With ωB97X-D3(BJ), we obtain for gaseous GeH2Cl2 (name: dichlorogermane) a zero-point energy of 0.520 eV, a minimum harmonic frequency ω_min of 152 cm⁻¹ and an ω_max (harmonic) of 2244 cm⁻¹.
With PBEsol, we obtain for Al migration by the vacancy mechanism in 4H-SiC (P63mc) (path: the lowest for long-range travel within one plane, on Si's site, paired with a vacancy of Si, charge -1) (remark: a rival form or path lies close; the pair may not be bound; the supercell may bias an open shell's anisotropy; not checked against measurements) a dE_m/dε for in-plane biaxial strain, (001) plane (ε > 0 in tension) of -297 meV/%, a (∂Em/∂ε)_min over orientations, uniaxial stress along [100], tension positive of -173 meV/% and a (∂Em/∂ε)_max over orientations, uniaxial stress along [100], tension positive of -20 meV/%.
With rev-vdW-DF2, we obtain for C2H4 on Al-terminated θ-CuAl2(001) a shortest C-Al distance (adsorbate C, surface Al) of 2.01 Å, a r_max(C–H), adsorbate-internal bonds of 1.11 Å and a C–C bond length in the adsorbate of 1.54 Å.
With scalar-relativistic LDA, we obtain for a pair of neutral Zn and W atoms in vacuum (lowest electronic state found, relative to the separated-atom limit) (remark: not checked against measurements; lacks spin-orbit coupling, which matters here) an energy relative to the separated atoms at R = 1.6 Å of 10.65 eV, an energy relative to the separated atoms at R = 1.8 Å of 4.074 eV, an energy relative to the separated atoms at R = 2 Å of 0.860 eV, an energy relative to the separated atoms at R = 2.2 Å of -0.513 eV and an energy relative to the separated atoms at R = 2.4 Å of -0.994 eV.
Calculations on the gas-phase reaction HfMe → Hf + Me with a collision-limit estimate on CCSD(T)//PBE0-D3(BJ) (remark: not checked against measurements; spin-orbit coupling is treated only roughly) yield a log10 of the upper-bound first-order rate constant (s⁻¹) in the high-pressure limit at 200 °C of -13.5, a log10 of the upper-bound first-order rate constant (s⁻¹) in the high-pressure limit at 300 °C of -8.4 and a log10 of the upper-bound first-order rate constant (s⁻¹) in the high-pressure limit at 400 °C of -4.9.
With rev-vdW-DF2, we obtain for the transition-state structure for H diffusing into ScSi(010) (Sc termination) (axes c < a < b, 1.7 H atoms/nm², between its most stable site up to 2.15 Å deep and that 2.15 to 4.3 Å deep) (remark: run without spin, though it may be magnetic) a H vibrational frequency (lower of two transverse modes, frozen lattice) of 1238 cm⁻¹ and a higher of the two H vibrational frequencies perpendicular to the path (host atoms fixed) of 1540 cm⁻¹.
Calculations on an O vacancy holding one H (charge 0; as H on metal; the missing O was bonded to 2 Ga and 1 Zn; nearest metals Ga at 1.7 Å, Ga at 2.0 Å, Zn at 2.2 Å, Ga at 3.3 Å and Ga at 3.3 Å) in amorphous multicomponent oxide with In, Ga and Zn cations in a mole ratio of 1:4:1 with LAK on r2SCAN geometries (remark: not checked against measurements; a learned potential made the glass; it may ionize in a larger cell; this form is never the stable one in HSE06) yield a standard deviation of the complete electron paramagnetic resonance line shape from hyperfine coupling to indium, gallium and hydrogen nuclei of 111.0 mT, a standard deviation of the full EPR spectrum due to In, Ga and H hyperfine splittings excluding the largest-contributing nucleus of 38.5 mT and a participation ratio (PR) of the spin density as a fraction of a roughly 170-atom cell of 0.042.
Calculations on the gas-phase dissociation InCl2(OSiH3) → InCl(OSiH3) + Cl with ωB97M-V//ωB97X-D3(BJ) (remark: not checked against measurements) yield a bond strength (BDE, 0 K) of 3.71 eV.
Calculations on CH3C(O)O* + O* → CH2C(O)O* + OH* on Ru(10-11) with r2SCAN+rVV10//rev-vdW-DF2 (remark: not checked against measurements) yield a ΔrE for separately adsorbed species of 0.27 eV.
With LAK on r2SCAN geometries, we obtain for an O atom (bonded to 1 In, 1 Ga and 1 Zn; to 1 In, 2 Ga and 1 Zn without the defect; 2.70 Å from the defect) at interstitial H (charge -1; as H on metal; nearest metals Ga at 1.6 Å, Zn at 1.7 Å, In at 2.9 Å, Zn at 3.0 Å and Zn at 3.5 Å) in amorphous InGaZnO4 (remark: such values missed their lab check; a learned potential made the glass; usually not the lowest form at this charge; includes a lasting rearrangement of the glass) a NQCC C_Q for ¹⁷O of 3.78 MHz.
Calculations on gaseous TiClBr2 (name: dibromochlorotitanium) with binary-encounter-Bethe (BEB) theory on Hartree-Fock orbitals with an ωB97M-V threshold (remark: not checked against measurements; its ionization threshold is unsure; Hartree-Fock's electronic state may differ from DFT's) yield an electron-impact total ionization cross section (TICS) at 70 eV of 14.0 Å², an electron-impact total ionization cross section (TICS) at 100 eV of 13.3 Å², an electron-impact total ionization cross section (TICS) at 200 eV of 10.2 Å², an electron-impact total ionization cross section (TICS) at 500 eV of 5.83 Å² and an electron-impact total ionization cross section (TICS) at 1000 eV of 3.50 Å².
Calculations on *CHCCCH → *CHCCC + *H over Mo(110) with r2SCAN+rVV10//rev-vdW-DF2 (remark: not checked against measurements) yield a ΔrE for separately adsorbed species of -0.25 eV.
With r2SCAN, we obtain for B on Si's site next to interstitial O in diamond cubic Si (Fd-3m) (charge -1, C1 but nearly Cs symmetry, atom: the defect's O, with 2 Si as neighbours) a Si-O-Si angle of 174 degrees.
With rev-vdW-DF2//r2SCAN+rVV10, we obtain for the reaction Ru(tmm)(CO)3 → Ru(tmm)(CO)3* (between the inhibitors; Ru(tmm)(CO)3 = tricarbonyl(trimethylenemethane)ruthenium) at a full inhibitor layer of ethanol (bound by EtOH → C2H5O* + ½ H2; 6.7 per nm²), less one molecule per cell, on bare W(110) slab (1.48 nm² periodic slab model) (remark: not checked against measurements; the inhibitors move aside, over an unknown barrier; the reference layer relaxed to a lower form) a reaction energy before product desorption, relative to the separated reactants of -1.53 eV.
With RPBE on r2SCAN geometries, we obtain for the Mn_i defect in tetragonal TiAlN2 (I41/amd) (alloy with an ordered atomic arrangement) (remark: not checked against measurements) an E_sol(Mn) vs. bulk Mn of 6.97 eV.
Calculations on tetragonal HgCd2 (I4/mmm) (crystal structure from r2SCAN) with HSE06 + Boltzmann transport with a constant mean free path (remark: not checked against measurements) yield a transverse ordinary magnetoresistance Δρ/ρ0 (three-axis mean, B × mean free path = 100 T·nm) of 2.3 %, a transverse ordinary magnetoresistance Δρ/ρ0 (three-axis mean, B × mean free path = 1000 T·nm) of 46 %, a relative resistivity change from orbital motion in a longitudinal magnetic field, averaged over three axes at Bℓ = 100 T nm of 1.7 % and a relative resistivity change from orbital motion in a longitudinal magnetic field, averaged over three axes at Bℓ = 1000 T nm of 24 %.
Calculations on an O atom (bonded to 2 In and 1 Ga; 3.39 Å from the defect) at an O vacancy holding one H (charge -1; as H on metal; the missing O was bonded to 1 In, 1 Ga and 1 Zn; nearest metals Ga at 1.9 Å, Zn at 1.9 Å, In at 2.2 Å, In at 3.5 Å and Ga at 3.5 Å) in amorphous multicomponent oxide with In, Ga and Zn cations in a mole ratio of 2:1:2 with r2SCAN (remark: not checked against measurements; a learned potential made the glass; it may ionize in a larger cell; metals trap two of the electrons, and in HSE06 such forms are almost never as stable as charge +1; without the cell's charged background, about 0.2 eV higher per unit of positive charge; with the core hole its sign may differ) yield an initial-state ΔBE(O 1s) vs. the O mean in the defect-free film of -0.64 eV and an initial-state O 1s core-level shift (CLS) from the same atom's binding energy in the pristine structure of -0.19 eV.
Calculations on an In atom (bonded to 5 O; to 6 O without the defect; 2.49 Å from the defect) at interstitial H (charge -1; as H on metal; nearest metals Ga at 1.6 Å, In at 2.5 Å, In at 2.7 Å, Ga at 3.2 Å and Ga at 3.3 Å) in amorphous multicomponent oxide with In, Ga and Zn cations in a mole ratio of 3:2:1 with LAK on r2SCAN geometries (remark: such values missed their lab check, which had only other elements; a learned potential made the glass; usually not the lowest form at this charge; includes a lasting rearrangement of the glass) yield a ¹¹⁵In quadrupolar coupling constant C_Q of 175 MHz.
With r2SCAN+rVV10, we obtain for Hf(OMe)4 adsorbed on β-Si3N4(0001) with 6.0 F and 6.0 NH per nm² (non-dissociative adsorption, θ = 0.67 nm⁻²) (remark: at best metastable, as a reacted form is lower in r2SCAN+rVV10) a surface preparation energy (distortion to the adsorption geometry) of 0.06 eV, an E(adsorbate in adsorbed geometry) − E(relaxed free adsorbate) of 0.33 eV, an interaction term of the adsorption energy, with adsorbate and surface in their deformed geometries of -1.29 eV and a nonlocal vdW term of the adsorption energy of -0.49 eV.
With HSE06-D3(BJ)//r2SCAN+rVV10, we obtain for the reaction O-H* + Ru(C6H6)(chd) → O-Ru(C6H6)(chd·H)* (Ru(C6H6)(chd) = (benzene)(1,3-cyclohexadiene)ruthenium) on amorphous Ta2O5 surface bearing 4.7 OH groups per nm² (1.27 nm² periodic slab model) (remark: not checked against measurements; one patch of a glass that a learned potential made; the path runs on past a lower product; the slab has a lower form) a reaction energy before product desorption, relative to the separated reactants of -0.90 eV.
Calculations on the Pb_Si defect in α-quartz SiO2 (in the q = 0 charge state) with r2SCAN yield a 4-atom average of the O net atomic charge (Bader) at 2.0 Å from the defect center of -1.33 e, a 2-atom average of the Si net atomic charge (Bader) at 3.2 Å from the defect center of 3.22 e, a 2-atom average of the Si net atomic charge (Bader) at 3.3 Å from the defect center of 3.21 e, a QTAIM charge of a single O atom 3.4 Å away from the defect centre of -1.62 e, a 5-atom average of the O net atomic charge (Bader) at 3.5 Å from the defect center of -1.62 e and a QTAIM charge of a single O atom 4.0 Å away from the defect centre of -1.61 e.
With rev-vdW-DF2//r2SCAN+rVV10, we obtain for the reaction O-[C4H12NSi]* + Hf(NMe2)4 → O-Hf(NMe2)3* + [C4H12NSi]NMe2 (Hf(NMe2)4 = tetrakis(dimethylamido)hafnium) at a full inhibitor layer of bis(dimethylamino)dimethylsilane (bound by SiMe2(NMe2)2 + H* → SiC4H12N* + C2H7N; 1.4 per nm²) on Cu2O(100) with 5.6×10¹⁴ cm⁻² bridging OH (copper native oxide model) (1.43 nm² periodic slab model) (remark: not checked against measurements; a higher saddle may lie on the way; an unconfirmed saddle; other bonds change too) a transition-state energy relative to the separated reactants of 0.98 eV and a reaction barrier from the adsorbed state of 1.73 eV.
Calculations on [Pb(NH3)(H2O)5]2+ in water (distorted pentagonal pyramidal, singlet) with ωB97M-V/SMD//B3LYP-D4 with no outer waters yield a HOMO eigenvalue of -10.588 eV, a LUMO level (possibly a diffuse orbital) of 0.490 eV, a gas-to-solution transfer energy (continuum solvent model) of -902.2 kJ/mol and a μ (center-of-mass origin) of 8.57 D.
Calculations on Y- and V-codoped o-ZrO2 (Pca2₁), Y at 9.38% and V at 9.38% of the cation sublattice (zero pressure, one Zr26Y3V3O64 SQS) with LDA (remark: not checked against measurements) yield a calculated E_gap (counting any defect levels) of 1.85 eV.
Calculations on the reaction AlI3* → Al vacancy + AlI3(g) at a top Al atom (originally bonded to 3 O and 3 F) on surface-fluorinated α-Al2O3(0001), 15.3 F nm⁻² (in-plane supercell area: 1.37 nm2) with r2SCAN+rVV10 (remark: not checked against measurements) yield an energy required for desorption of the etch product of 0.91 eV.
With r2SCAN+rVV10, we obtain for polar orthorhombic (Pca21) Hf0.5Zr0.5O2 with Ca on 3.12% of the cation sites and compensating vacancies on 1.56% of the O sites ((001) film at -2% biaxial strain, one quasi-random Zr16Hf15CaO63 cell) a Bader charge of Ca (average) of 1.57 e, a Bader charge of Hf (average) of 2.72 e, a Bader charge of Zr (average) of 2.68 e and a Bader charge of O (average) of -1.35 e.
With r2SCAN+rVV10, we obtain for polar orthorhombic HfO2 (Pca2₁) with N on 3.12% of anion sites, charge-compensated by vacancies on 1.56% of O sites ((111) film under -2% biaxial epitaxial strain, Hf32O61N2 cell) a mean BEC of Hf of 5.16 e, a mean BEC of O of -2.61 e and a mean BEC of N of -3.05 e.
With r2SCAN+SOC + Boltzmann transport with a constant relaxation time, we obtain for TaPt2 (Cmcm) (r2SCAN structure, axes c < b < a) (remark: the same calculation in r2SCAN missed its lab check on Hall coefficients for a constant mean free path) an ordinary Hall coefficient for B ∥ a and ωcτ ≪ 1 at 295 K (RH < 0 for electrons) of 3.39 ×10⁻¹⁰ m³/C, a low-field ordinary Hall constant at 295 K for a field applied along the b direction (positive if hole-like) of 1.16 ×10⁻¹⁰ m³/C, a normal Hall coefficient at 295 K in a weak magnetic field parallel to c (negative for n-type conduction) of 2.85 ×10⁻¹⁰ m³/C and an ordinary Hall coefficient R0 in the weak-field limit at 295 K, averaged over directions (negative for electron-like carriers) of 2.47 ×10⁻¹⁰ m³/C.
Calculations on an O atom (bonded to 1 H at 0.98 Å and 3 Hf at 2.13 to 2.55 Å; bonded to the added H; 3.1 Å into the monoclinic HfO2 from the interface) at an O vacancy with added 2 H (charge +4; 1.6 Å into the monoclinic HfO2 from the interface) in a stack of monoclinic HfO2(001) film on an amorphous SiO2 substrate with PBEsol ΔSCF on HSE06 geometries (remark: atoms' shifts narrowly missed their lab check; one small model of the interface; the passivant doesn't stay bonded at the defect) yield a ΔBE of O 1s (reference: mean line inside monoclinic HfO2, defect absent) of 3.20 eV, an O 1s binding energy shift due to initial-state effects, taking as reference the mean line inside the defect-free monoclinic HfO2 layer of 2.61 eV and a final-state component of the O 1s CLS vs. the mean line in the interior of pristine m-HfO2 of 0.59 eV.
With r2SCAN+rVV10, we obtain for a freestanding Ga2O3 membrane with (100) faces and 6 cation layers, taken from the β polymorph (C2/m) (Miller indices referred to a 12.2 × 3.0 × 5.8 Å cell, 2×1 surface cell, 2 H2O adsorbed per 35 Å² cell on each surface) (remark: not checked against measurements; sensitive to the arrangement of H) an avg. bond length (cation layer no. 1 from the higher-vacuum-level surface) of 1.916 Å, an avg. bond length (cation layer no. 2 from the higher-vacuum-level surface) of 1.931 Å, an avg. bond length (cation layer no. 3 from the higher-vacuum-level surface) of 1.929 Å, an avg. bond length (cation layer no. 4 from the higher-vacuum-level surface) of 1.930 Å, an avg. bond length (cation layer no. 5 from the higher-vacuum-level surface) of 1.929 Å and an avg. bond length (cation layer no. 6 from the higher-vacuum-level surface) of 1.941 Å.
Calculations on dissociative electron attachment to gas-phase CFCl yielding Cl⁻ and CF with ωB97M-V//ωB97X-D3(BJ) (remark: not checked against measurements) yield a reaction threshold energy from thermochemistry at 0 K of -0.12 eV.
With ωB97M-V//PBE0-D3(BJ), we obtain for the gas-phase reaction Zn(acac)2(PMe3) → Zn(acac)2 + PMe3 (acac: acetylacetonato) (remark: not checked against measurements) an enthalpy of bond dissociation at 298 K of 39.7 kJ/mol, a ΔG (298 K, 1 bar) of 0.0 kJ/mol, a ΔG (500 K, 1 bar) of -30 kJ/mol and a ΔG (700 K, 1 bar) of -60 kJ/mol.